Simulation summary

DFT-r2SCAN run on Pb solute at the Σ5(210)[001] STGB in bcc Mo, one solute atom per 0.89 nm² (remark: not checked against measurements) finished: free surface segregation energy E_seg (bulk Mo substitutional reference, as-cleaved solute site, exothermic negative) = -3.43 eV